With GGA-PBE, we obtain for a Sc(Ca) center in tetragonal CaF2 (I4/mmm, tetragonal) (+1% biaxial strain in the (001) plane, 1/8 doping) a M_tot per cell of 0.989 μ_B and a largest single-site spin moment (m_max) of 0.683 μ_B.
With vdW-DF2, we obtain for a Cd(Fe) center in rhombohedral BiFeO3 (R3c, rhombohedral) (substituted fraction x = 1/6) a M_tot per cell of 4 μ_B and a largest single-site spin moment (m_max) of 3.834 μ_B.
Calculations on a Sb(Ge) center in cubic Si7Ge (P-43m, cubic) (substituted fraction x = 1/4) with TPSS (remark: doubtful) yield a M_tot per cell of 0.257 μ_B and a largest single-site spin moment (m_max) of 0.005 μ_B.
With r2SCAN+rVV10, we obtain for a neutral As vacancy (site 1 of 6) in GaAl2As3 (Cm) (36-atom cell) (remark: doubtful) a M_tot per cell of 0.445 μ_B and a largest single-site spin moment (m_max) of 0.070 μ_B.
Calculations on a N(O) center (6-fold site) in hexagonal La2O3 (P-3m1, trigonal) (+1% biaxial strain in the (0001) plane, 1/18 doping) with GGA-PBE (remark: doubtful) yield a M_tot per cell of 1 μ_B.
Calculations on S substituting for F (next to 3 Sn and 1 Sr) in SrSnF4 (R-3m) (1 in 16) with AM05 yield a M_tot per cell of 1 μ_B and a largest single-site spin moment (m_max) of 0.219 μ_B.
Calculations on a C(N) center (site 2 of 2) in hexagonal BN (P-6m2, hexagonal) (substituted fraction x = 1/18) with r2SCAN+rVV10 yield a M_tot per cell of 1 μ_B and a largest single-site spin moment (m_max) of 0.315 μ_B.
With GGA-PBEsol, we obtain for a Pb(Sb) center in trigonal K2Sb2Al2O7 (P-3m1, trigonal) (substituted fraction x = 1/4) a M_tot per cell of 1 μ_B and a largest single-site spin moment (m_max) of 0.173 μ_B.
Calculations on a neutral Vac(N) center (site 8 of 8) in monoclinic GeSi2N4 (Pm, monoclinic) (28-site supercell) with GGA-PBE (remark: doubtful) yield a M_tot per cell of 0.499 μ_B and a largest single-site spin moment (m_max) of 0.111 μ_B.
Calculations on Si6CN7 (P1) (middle pair) with PW91 (remark: doubtful) yield a M_tot per cell of 2 μ_B.
Calculations on a neutral Vac(Na) center (site 3 of 3) in monoclinic Na3BiO4 (P2/c, monoclinic) (32-site supercell) with r2SCAN meta-GGA yield a M_tot per cell of 1.002 μ_B and a largest single-site spin moment (m_max) of 0.428 μ_B.
With GGA-PBE, we obtain for a neutral Vac(Ga) center (site 4 of 5) in monoclinic Ga5AlN6 (Cm, monoclinic) (36-site supercell) a M_tot per cell of 3 μ_B and a largest single-site spin moment (m_max) of 0.654 μ_B.
Calculations on a Cu(Zn) center (site 2 of 2) in orthorhombic CdZn3O4 (Amm2, orthorhombic) (16.7% Cu-doped) with LAK yield a M_tot per cell of 1 μ_B and a largest single-site spin moment (m_max) of 0.698 μ_B.
Calculations on a Sn(Co) center in cubic Co (Fm-3m, cubic) (substituted fraction x = 1/27) with PW91 (remark: doubtful) yield a M_tot per cell of 40.19 μ_B.
Calculations on a Si(B) center (site 1 of 4) in trigonal AlBN2 (P3m1, trigonal) (25% Si-doped) with GGA-PBEsol (remark: doubtful) yield a M_tot per cell of 0.388 μ_B and a largest single-site spin moment (m_max) of 0.046 μ_B.
With GGA-PBEsol, we obtain for a Cl(O) center (site 1 of 2) in rhombohedral ScBi2FeO6 (R3, rhombohedral) (4.17% Cl-doped) (remark: not the ground state) a M_tot per cell of 19 μ_B and a largest single-site spin moment (m_max) of 3.487 μ_B.
With LAK, we obtain for a neutral Vac(Li) center (site 2 of 4) in monoclinic Li4Nb3Mn3Te2O16 (Cm, monoclinic) (28-site supercell) (remark: not the ground state) a M_tot per cell of 15 μ_B and a largest single-site spin moment (m_max) of 4.493 μ_B.
With GGA-PBE, we obtain for a Cd(Ga) center (site 2 of 3) in rhombohedral InGa3O6 (R3, rhombohedral) (substituted fraction x = 1/12) (remark: doubtful: a missing or small moment may come from starting with too little spin, or none) a M_tot per cell of 0.000 μ_B and a largest single-site spin moment (m_max) of 0.000 μ_B.
With WC, we obtain for a neutral B(P) center in rhombohedral B6P (R-3m, rhombohedral) (28-site supercell) (remark: doubtful: the moment doesn't fit the electron count, so bands are partly filled on this k-mesh) a M_tot per cell of 1.083 μ_B and a largest single-site spin moment (m_max) of 0.233 μ_B.
Calculations on V substituting for Zr in Pb2ZrTiO6 (I4mm) (1 in 4) with GGA-PBE yield a M_tot per cell of 1 μ_B and a largest single-site spin moment (m_max) of 1.006 μ_B.
Calculations on a neutral Sn-on-Te antisite in rock-salt SnTe (Fm-3m) (32-atom cell) with DFT-LDA (remark: doubtful) yield a M_tot per cell of 0.284 μ_B and a largest single-site spin moment (m_max) of 0.063 μ_B.
Calculations on a Ga(Ge) center in trigonal MgGeN2 (P3m1, trigonal) (biaxially strained by -0.5% in the ordered crystal's own (0001) plane, 1 out of 9) with GGA-PBE (remark: doubtful) yield a M_tot per cell of 0.990 μ_B and a largest single-site spin moment (m_max) of 0.239 μ_B.
Calculations on P substituting for Se in Janus SnSSe (P3m1) (under +0.75% of biaxial strain in the (0001) plane, 16.7% P) with GGA-PBEsol (remark: doubtful) yield a M_tot per cell of 0.002 μ_B and a largest single-site spin moment (m_max) of 0.000 μ_B.
Calculations on a neutral Vac(Si) center (next to 3 Ge and 1 Si) in trigonal SiGe (P-3m1, trigonal) (biaxially strained by -1.2% in the (0001) plane, cell of 32 atoms) with GGA-PBEsol (remark: doubtful) yield a M_tot per cell of 0.102 μ_B and a largest single-site spin moment (m_max) of 0.014 μ_B.